Simulation summary

- (0001) GaN capped with Al2O3, Al atom (bonded to 4 O at 1.76 to 1.84 Å; 3.2 Å from the defect's centre; 4.8 Å into the amorphous Al2O3 from the interface at the Ga face (0001) of GaN) at interstitial H (charge +1; 2.6 Å into the amorphous Al2O3 from the interface at the Ga face (0001) of GaN) in a stack: HSE06 (remark: one small model of the interface; the glass has partly ordered) ground-state IAO charge of Al 1.37 e
- o-Hf0.5Zr0.5O2(100) on a-SiO2, added Al atom (bonded to 4 O at 1.77 to 1.83 Å; 1.7 Å into the orthorhombic Hf0.5Zr0.5O2 from the interface) at an O vacancy with 2 Al in place of Hf and Zr beside it (charge 0; 1.1 Å into the orthorhombic Hf0.5Zr0.5O2 from the interface) in a stack: HSE06 (remark: one small model of the interface; the alloy is an ordered stand-in) ground-state IAO charge of Al 1.28 e